At the PET-OMat-S (machine-learned potential) level, KReF₆ (Fm-3m) (+3% strain applied along the [110] axis) shows a volume of 24.0 A^3/atom.